Computed values

N12 run on NpFe2Si2 [#139], (100) surface, 7.8 Å thin film (remark: doubtful) finished: calculated Eg = 0.0 eV
r2SCAN+SOC run on Ti2TaZn6 [#191] finished: near-Fermi-level density of states (DOS, window half-width ≈ 0.4 eV) = 0.620 states/eV per atom
r2SCAN run on Ta5Ru3 [#123], (110) surface, 4.5 Å thin film finished: avg. NN distance rNN = 2.545 Å, geometric slab thickness excluding atomic radii = 2.164 Å, shortest nearest-neighbor distance = 2.529 Å
r2SCAN+D3(BJ) run on BaIrSbO6 [#149] finished: hole effective mass mh* harmonically averaged over directions = 1.712 m₀, largest atomic spin magnetic moment = 0.979 μB
MS-PBEl run on Y3AlN [Cmcm], neutral Y vacancy (14-fold site), 30-atom cell, from the pure elements (remark: doubtful: it includes the strain energy of another functional's geometry) finished: formation energy E_f = 2.7 eV
r2SCAN run on Sc2Ti2Sn2N [#139], (001) surface, 7.4 Å thin film finished: near-Fermi-level density of states (DOS, window half-width ≈ 0.2 eV) = 0.717 states/eV per atom
TM run on Pt2Cu3Zn3 [#47], neutral V_Zn center (site 2 of 3), 32-atom supercell, elemental reference states (remark: doubtful: it includes the strain energy of another functional's geometry) finished: formation energy E_f = 1.5 eV
PET-OMat-S (machine-learned potential) run on Sr4SSe3 [P2/c] finished: lowest zone-centre optic mode frequency (negative when imaginary) = 69.52 cm-1
r2SCAN run on Nb5GaSb2 [#15], neutral Sb_Ga center, calculated in a cell of 32 atoms finished: mean outward relaxation of the nearest neighbours around the defect = 0.072 Å, maximum host-atom displacement Δr_max = 0.086 Å
r2SCAN+SOC run on TiIrGe [P-6m2] finished: volume = 15 Å³/atom
PBEsol run on CaAgBi [Cmc21], neutral Cu interstitial, 24-atom cell finished: calculated gap between the highest occupied and lowest unoccupied levels = 0.000 eV
AM05 run on In2TeS [Pmn21], (110) surface, 12.5 Å film finished: EA = 4.0 eV
LDA run on Rb3Mn2Br7 [#139], (100) surface, 7.9 Å thin film (remark: not the ground state) finished: largest atomic spin magnetic moment = 4.567 μB
rMS-RPBEl run on In5Al2N2P5 [#44] finished: calculated gap between the highest occupied and lowest unoccupied levels = 0.064 eV
PBEsol run on GeSi3C [#8], neutral V_Ge center (next to 3 C and 1 Si), calculated in a cell of 40 atoms finished: near-Fermi-level density of states (DOS, window half-width ≈ 0.4 eV) = 0.204 states/eV per atom
r2SCAN run on NbMoN2 [P63/mmc], F substituting for N, 6.25% F (remark: doubtful: the cells may differ in a second way, such as a distortion that only some of them made, so their differences needn't come from the stated change) finished: average bond length at the dopant site (6 nearest neighbors) = 2.340 Å